(B3P4H16)(BF4) (P21/m) was studied in r²SCAN+rVV10, where its shear modulus G equals 4 GPa and its Young's modulus equals 11 GPa.
orthorhombic lanthanum borate was studied in r2SCAN, where its shear modulus G equals 52 GPa and its Young's modulus equals 134 GPa.
Within r²SCAN+rVV10, PbAs2Te4 (C2/c) is found to have a shear modulus G of 17 GPa and a Young's modulus of 41 GPa.
Within PBEsol, Sm2BeO4 (Pna21) is found to have a shear modulus G of 75 GPa and a Young's modulus of 190 GPa.
Within r2SCAN, rhombohedral Ti3ZnBi2Sr2O12 (R3) is found to have a shear modulus G of 56 GPa and a Young's modulus of 144 GPa.
monoclinic Nb4C3O2 (Cm) was studied in r2SCAN, where its shear modulus G equals 130 GPa and its Young's modulus equals 322 GPa.
rhombohedral Lu2Li2CO2 (R-3m) was studied in r2SCAN, where its shear modulus G equals 98 GPa and its Young's modulus equals 233 GPa.
Within r2SCAN, hexagonal Mo3TiN4 (P63mc) is found to have a shear modulus G of 161 GPa and a Young's modulus of 413 GPa.
Within r²SCAN+U, Cu3Ta7O19 (P-1) is found to have a shear modulus G of 77 GPa and a Young's modulus of 208 GPa.
Within r2SCAN, cubic Si20C3 (Pm-3n) is found to have a shear modulus G of 61 GPa and a Young's modulus of 151 GPa.
rhombohedral Ir4Ti3HfGeSb3 (R3m) was studied in r2SCAN, where its shear modulus G equals 53 GPa and its Young's modulus equals 144 GPa.
orthorhombic Cr3N (C2221) was studied in r2SCAN, where its shear modulus G equals 100 GPa and its Young's modulus equals 237 GPa.
Within r2SCAN, orthorhombic In2CdSiN4 (Pmn21) is found to have a shear modulus G of 72 GPa and a Young's modulus of 188 GPa.
half-Heusler ZrCoSb (F-43m) was studied in r2SCAN, where its shear modulus G equals 86 GPa and its Young's modulus equals 216 GPa. Experiment gives it a Young's modulus of 207 GPa (half-Heusler, polycrystal, spark plasma sintered, PEM).
rhombohedral InFeBi2O6 (R3) was studied in r²SCAN+U, where its shear modulus G equals 36 GPa and its Young's modulus equals 96 GPa.
cubic SiPF7 (P213) was studied in r2SCAN, where its shear modulus G equals 3 GPa and its Young's modulus equals 8 GPa.
Within r²SCAN+U, orthorhombic TiNiK2O4 (Pca21) is found to have a shear modulus G of 22 GPa and a Young's modulus of 59 GPa.
monoclinic Tl2SiTe3 (P21/c) was studied in r²SCAN+rVV10, where its shear modulus G equals 7 GPa and its Young's modulus equals 18 GPa.
rhombohedral Pd5Mg3Li13Ge5Te3 (R3m) was studied in PBEsol, where its shear modulus G equals 27 GPa and its Young's modulus equals 70 GPa.
monoclinic CrLaCaO4F3 (Cc) was studied in r2SCAN, where its shear modulus G equals 20 GPa and its Young's modulus equals 55 GPa.
Within r²SCAN+rVV10, triclinic Th6Rb12Se19 (P1) is found to have a shear modulus G of 15 GPa and a Young's modulus of 38 GPa.
rhombohedral BCAO (R-3) was studied in r²SCAN+U, where its shear modulus G equals 41 GPa and its Young's modulus equals 102 GPa.
Within PBEsol, hexagonal Ga3Zr3Hf2 (P63/mcm) is found to have a shear modulus G of 62 GPa and a Young's modulus of 159 GPa.
tetragonal YTlTe4 (I4/mcm) was studied in r²SCAN+rVV10, where its shear modulus G equals 19 GPa and its Young's modulus equals 49 GPa.